SiMe3(OMe) adsorbed on bare Rh(111), intact molecule, surface coverage 1.01 nm^-2 | r2SCAN+rVV10 | length of the shortest adsorbate-to-surface O-Rh bond 2.31 Å | maximum adsorption-induced Si–O bond length change 0.045 Å | maximum adsorption-induced C–O bond length change 0.022 Å | maximum adsorption-induced C–H bond length change 0.014 Å
Al(C2H5)3F* dissociation to Al(C2H5)2F* + C2H5* on RuAl(100)-Al | optB88-vdW//rev-vdW-DF2 (remark: the same calculation in rev-vdW-DF2 missed its lab check; no saddle, as the path falls straight to the products) | maximum energy along the proposed reaction path, relative to the adsorbed reactant 0.05 eV
Si30B8O72 model of borosilicate glass with four B for every 15 Si, one H2 molecule | r2SCAN on r2SCAN+rVV10 geometries (remark: not checked against measurements; the glass is a bond-switching model; in some cells one of the path's saddles is unconfirmed, so the barrier may be too low) | gas permeation barrier, taken as the maximum insertion energy along the easiest path through the glass with respect to the free gas (median of 5 supercells) 0.43 eV | median diffusion activation energy E_D (5 cells, maximum along the most favourable pathway through the glass, measured from the most stable site) 0.48 eV
3C-SiC, Ta-for-C substitution | HSE (remark: a further charge may be stable) | highest stable defect charge state 3 e | minimum stable charge state 0.00 e
GaN [P63mc, #186], N monovacancy at an I₂-type intrinsic stacking fault on the (0001) plane, net charge +1 e | HSE06 on r2SCAN geometries (remark: not checked against measurements) | dopant segregation energy at the site closest to the fault plane, taken from the side of the polar fault with the lower dopant energy, negative values meaning segregation is favored 0.044 eV | dopant segregation energy at the most favorable site near the fault, taken from the side of the polar fault with the lower dopant energy, negative values meaning segregation is favored 0.008 eV
He + Cl system (two neutral atoms in free space), lowest-energy state found, μ > 0 for Cl(δ+) polarity | scalar-relativistic r2SCAN | electric dipole moment at an internuclear distance of 2 Å -0.37 D | electric dipole moment at an internuclear distance of 2.2 Å -0.23 D | electric dipole moment at an internuclear distance of 2.4 Å -0.14 D | electric dipole moment at an internuclear distance of 2.6 Å -0.09 D
amorphous GaZnO_x (Ga/Zn = 5/1), O atom (bonded to 2 Ga and 1 Zn; 2.88 Å from the defect) at an O vacancy holding one H (charge +1; as H on metal; the missing O was bonded to 3 Ga; nearest metals Ga at 2.0 Å, Ga at 2.4 Å, Ga at 2.5 Å, Ga at 3.1 Å and Zn at 3.5 Å) | r²SCAN (remark: such values missed their lab check; a learned potential made the glass) | ¹⁷O C_Q 5.17 MHz | quadrupole asymmetry parameter η 0.34
amorphous InGaZnO4 with a low mass density of 4.75 g cm⁻³, H atom (neighbours Zn at 1.74 Å (which has 3 O); nearest O at 2.33 and 2.54 Å) with the most spin in its sphere at interstitial H (charge 0; as H on metal; nearest metals Zn at 1.7 Å, In at 2.6 Å, In at 2.8 Å, In at 3.0 Å and Ga at 3.2 Å) | LAK on r2SCAN geometries (remark: a learned potential made the glass; the structure isn't a minimum in HSE06; this form is never the stable one in HSE06) | l = 0 component of the spin population in the atom's PAW augmentation sphere 0.261 electrons